First-principles data

Within r2SCAN meta-GGA, Sc2PBi (P63/mmc) (remark: without LO-TO splitting) is found to have a highest-frequency Γ mode without LO–TO splitting of 299 1/cm.
Within PET-MAD-S 1.6 (machine-learned potential), ZnLiRbF6 (P312) (on the lattice of RbLiHgF6) (remark: without LO-TO splitting) is found to have a highest-frequency Γ mode without LO–TO splitting of 461 1/cm.